Calculated properties

Sc$_{8}$N$_{5}$ (space group R$\bar{3}$m) | DFT-r2SCAN | CIELAB lightness 63 | color coordinate a* 7 | b* 11 | colour coordinate C* (CIELAB) 12
NiRh3Ge4 (space group Pm) | DFT-r2SCAN | CIELAB lightness 77 | color coordinate a* 0.00 | b* 2 | colour coordinate C* (CIELAB) 3
Ir$_{6}$HfSi$_{4}$ (space group P$\bar{6}$m2) | DFT-r2SCAN | CIELAB lightness 75 | color coordinate a* 0.00 | b* 4 | colour coordinate C* (CIELAB) 4
Pt$_{2}$Ba (space group P6/mmm) | DFT-r2SCAN | CIELAB lightness 74 | color coordinate a* 1 | b* -2 | colour coordinate C* (CIELAB) 2
GaPdPt$_{2}$ (space group Fmmm) | DFT-r2SCAN | CIELAB lightness 84 | color coordinate a* -1 | b* 7 | colour coordinate C* (CIELAB) 7
titanium aluminum carbide 312 MAX phase | DFT-r2SCAN | CIELAB lightness 74 | color coordinate a* 2 | b* -3 | colour coordinate C* (CIELAB) 3
Zr2CuAu (space group P4mm) | DFT-r2SCAN | CIELAB lightness 79 | color coordinate a* 0.00 | b* -4 | colour coordinate C* (CIELAB) 4
Co$_{5}$Mg$_{2}$SiB$_{2}$ (space group P4/mbm) | DFT-r2SCAN | CIELAB lightness 75 | color coordinate a* 0.00 | b* 5 | colour coordinate C* (CIELAB) 5
ZnPt$_{4}$Sc$_{2}$Si$_{3}$ (space group P$\bar{4}$m2) | DFT-r2SCAN | CIELAB lightness 74 | color coordinate a* 2 | b* 4 | colour coordinate C* (CIELAB) 5
BiPdMg$_{2}$ (space group Pmma) | DFT-r2SCAN | CIELAB lightness 82 | color coordinate a* 4 | b* 1 | colour coordinate C* (CIELAB) 4
CuMnSb$_{2}$ (space group Amm2) | DFT-r2SCAN | CIELAB lightness 83 | color coordinate a* 3 | b* 5 | colour coordinate C* (CIELAB) 5
CaAsI (space group P2$_{1}$/m) | r2SCAN+rVV10 | CIELAB lightness 65 | color coordinate a* -3 | b* -3 | colour coordinate C* (CIELAB) 4
LaZn5Al7 (space group Imm2) | DFT-r2SCAN | CIELAB lightness 92 | color coordinate a* 0.00 | b* 3 | colour coordinate C* (CIELAB) 3
PdLa$_{3}$ (space group Pnma) | DFT-r2SCAN | CIELAB lightness 85 | color coordinate a* 0.00 | b* 9 | colour coordinate C* (CIELAB) 9
Sr2Ni3AgSb4 (space group P-4m2) | DFT-r2SCAN | CIELAB lightness 63 | color coordinate a* 12 | b* -6 | colour coordinate C* (CIELAB) 14
Pd$_{5}$SrP$_{2}$ (space group Immm) | DFT-r2SCAN | CIELAB lightness 74 | color coordinate a* -2 | b* 4 | colour coordinate C* (CIELAB) 4